Formula  Symmetry  Case  Method  Remark  Result
Mg3Ni(O2)4  No. 148  -  r²SCAN+U  -  volume 9.3 Å³ per atom
Zn3BeS4  Pmn21  -  r²SCAN+rVV10  -  volume 18.0 Å³ per atom
NaCu3Ti2Ta2O12  No. 201  -  r²SCAN  the magnetic order is undecided  net moment 0.10 μB per atom
LaAlP2  Pnma  -  r²SCAN  -  density 4.15 g/cm³; energy above competing phases 103 meV/atom; cohesive energy 4.76 eV/atom
LiRhPd3Zn3  R-3m  -  r²SCAN  -  energy of formation -0.57 eV per atom
YThCu6Be4  No. 191  (11-21) surface  r²SCAN  -  surface energy 1.82 J/m²
Pt7Cu2  No. 162  (0001) surface  r²SCAN  -  work function 5.61 eV
KTa3Si6N12  No. 189  -  r²SCAN  -  computed band gap 0.00 eV
BaVO3  P4/mbm  -  HSE06  -  computed least direct gap 1.79 eV; density 6.38 g/cm³; energy above competing phases 96 meV/atom
ZrAl  No. 194  -  r²SCAN  -  net moment 0.00 μB per atom
W3Se2S4  No. 8  -  HSE06  -  computed band gap 1.50 eV
Ba2As7Br  No. 11  -  r²SCAN  -  net moment 0.00 μB per atom
TlIn7P8  F-43m  -  r²SCAN+rVV10  -  binding energy of a hydrogen-like donor 4.5 meV; orbital radius of a hydrogen-like donor 117.9 Å; static permittivity that screens a point charge 13.7
Bi2Ge2O7  C2/m  -  a search for surface states (r²SCAN)  may differ on a face or cut of like energy  computed semilocal surface band gap 2.43 eV
TaSi4N7  No. 216  -  r²SCAN  -  density 4.79 g/cm³; energy above competing phases 191 meV/atom; cohesive energy 6.09 eV/atom
KGe2TaO7  No. 163  ion: H, by: interstitial, directions: 3  a learned potential (on structures that it relaxed and DFT didn't)  -  migration barrier for interstitial H in all three directions, by a learned potential 1.420 eV